Computed values

transition-state theory on HSE06-D3(BJ)//r2SCAN+rVV10 gives MoO2Br2 adsorbed on β-Si3N4(0001) with 6.0 OH and 6.0 NH per nm² (1.50 nm² cell, gas at 10 Pa) (remark: not checked against measurements; the slab has a lower form) a base-10 logarithm of the equilibrium fractional coverage of the intact adsorbate at 250 °C, without reactions of -5.8.
transition-state theory on r2SCAN+rVV10 predicts that tricarbonyl(trimethylenemethane)ruthenium adsorbed on a full inhibitor layer of 1,2,4-triazole (bound by triazole + OH* → C2H2N3* + H2O; 3.4 per nm²), less one molecule per cell, on amorphous SiO2 with 4.1 OH per nm² (1.45 nm² cell, gas at 10 Pa) (remark: not checked against measurements; one patch of a glass that a learned potential made; the slab has a lower form; with estimated vibrations) has a base-10 logarithm of the equilibrium fractional coverage of the intact adsorbate at 250 °C, without reactions of -8.1.
transition-state theory on rev-vdW-DF2//r2SCAN+rVV10 predicts that RuO4 adsorbed on a full inhibitor layer of ethanethiol (bound by EtSH → C2H5S* + ½ H2; 6.3 per nm²), less one molecule per cell, on pristine Ru(0001) (surface cell area 1.57 nm², p = 10 Pa) (remark: not checked against measurements; its electronic state is in doubt; the inhibitors move aside, over an unknown barrier; with estimated vibrations) has a base-10 logarithm of the equilibrium fractional coverage of the intact adsorbate at 250 °C, without reactions of 0.0.
transition-state theory on r2SCAN+rVV10 predicts that H2O adsorbed on a full inhibitor layer of 3-hexyne (bound by hexyne → C6H9* + ½ H2; 3.4 per nm²) on pristine W(110) (surface cell area 1.48 nm², p = 10 Pa) (remark: this method missed its lab check on layers' densities and losses) has a base-10 logarithm of the equilibrium fractional coverage of the intact adsorbate at 250 °C, without reactions of -8.7.
transition-state theory on rev-vdW-DF2//r2SCAN+rVV10 gives bis(tert-butylimido)bis(dimethylamido)molybdenum adsorbed on a full inhibitor layer of acetylacetone (enol) (bound by Hacac + OH* → C5H7O2* + H2O; 3.6 per nm²), less one molecule per cell, on amorphous Al₂O₃ surface bearing 7.2 OH groups per nm² (surface cell area 1.11 nm², p = 10 Pa) (remark: not checked against measurements; crowded by its periodic images; one patch of a glass that a learned potential made; the slab has a lower form; with estimated vibrations) a base-10 logarithm of the equilibrium fractional coverage of the intact adsorbate at 250 °C, without reactions of -7.8.
transition-state theory on r2SCAN+rVV10 gives trimethylaluminium adsorbed on a full inhibitor layer of acetic acid (bound by AcOH → C2H3O2* + ½ H2; 6.7 per nm²) on pristine Cu(111) (surface cell area 1.48 nm², p = 10 Pa) (remark: not checked against measurements; with estimated vibrations) a base-10 logarithm of the equilibrium fractional coverage of the intact adsorbate at 250 °C, without reactions of -8.9.
transition-state theory on HSE06-D3(BJ)//r2SCAN+rVV10 predicts that WCl5 adsorbed on amorphous HfO₂ surface bearing 6.7 OH groups per nm² (surface cell area 1.19 nm², p = 10 Pa) (remark: not checked against measurements; includes a rearrangement of the surface; one patch of a glass that a learned potential made) has a base-10 logarithm of the equilibrium fractional coverage of the intact adsorbate at 250 °C, without reactions of 0.0.
transition-state theory on rev-vdW-DF2//r2SCAN+rVV10 predicts that WF6 adsorbed on a full inhibitor layer of acetic acid (bound by AcOH → C2H3O2* + ½ H2; 5.6 per nm²), less one molecule per cell, on bare (100) face of TiN (surface cell area 1.78 nm², p = 10 Pa) (remark: not checked against measurements; with estimated vibrations) has a base-10 logarithm of the equilibrium fractional coverage of the intact adsorbate at 400 °C, without reactions of -0.3.
transition-state theory on r2SCAN+rVV10 gives Mo(C6H6)2 adsorbed on a full inhibitor layer of (dimethylamino)trimethylsilane (bound by SiMe3(NMe2) → SiC5H14N* + ½ H2; 2.0 per nm²), less one molecule per cell, on pristine Mo(110) (surface cell area 1.54 nm², p = 10 Pa) (remark: not checked against measurements; a structure isn't fully relaxed; with estimated vibrations) a base-10 logarithm of the equilibrium fractional coverage of the intact adsorbate at 250 °C, without reactions of 0.0.